Computed values

Al$_2$AsP (P-4m2, tetragonal), neutral Al-on-As antisite defect (AlAs), 32-atom cell, from the pure elements | r2SCAN (remark: doubtful: it includes the strain energy of another functional's geometry) | defect formation enthalpy ΔH$_f$: 4.16 eV